Computed values

1. LaAuIn$_5$ (P4/mmm, tetragonal): WC electronic DOS in a window of about ±0.2 eV centered on the Fermi energy 0.439 states/eV per atom